Calculations on a neutral O vacancy (4-fold site) in CdSnWO6 (space group P42nm) (36-atom cell, from the pure elements) with optPBE-vdW yield a formation energy E_f of 3.65 eV.
With r²SCAN+rVV10, we obtain for Va(F)^{0} (5-fold site) in tetragonal Cr1 F5 Rb2 (space group P4/mmm) (32-atom supercell, referenced to the pure elements) a formation energy E_f of 5.43 eV.
Calculations on a neutral Ga vacancy (5-fold site) in Ca2CuGa3Al4 (space group P-4m2) (30-atom cell, from the pure elements) with PBEsol yield a formation energy E_f of 1.45 eV.
Calculations on Hf(Rh)^{0} in tetragonal Al2 Cu2 Hf2 Ni1 Rh1 (space group P-4m2) (32-atom supercell, referenced to the pure elements) with r2SCAN yield a formation energy E_f of 4.03 eV.